First-principles data

clean Si0.5Ge0.5(001)-2×1, strained to the lattice of Si (−2.0%), reaction P (adatom) + Si (top layer) → P (top layer) + Si (adatom) (an adatom's exchange into the top layer), 2.36 nm² cell by r2SCAN+rVV10 (remark: not checked against measurements; one random arrangement of the alloy) → energy change of the reaction 0.13 eV, energy of reaction to the product, lowest-energy site found -0.01 eV